an isolated pair of neutral Mn and Pb atoms, lowest electronic state found; scalar-relativistic r²SCAN; HOMO energy at 2.4 Å -4.54 eV